MgAl₃ (space group Pm3̄m) / PET-OMAD, Reuss's bound at 300 K (on a structure that the potential relaxed and DFT didn't) / Reuss bulk modulus at 300 K from a machine-learning interatomic potential 50 GPa
L12 HfAl3 (space group Pm-3m) / PET-OMAD, Reuss's bound at 300 K (on a structure that the potential relaxed and DFT didn't) / Reuss bulk modulus at 300 K from a machine-learning interatomic potential 87 GPa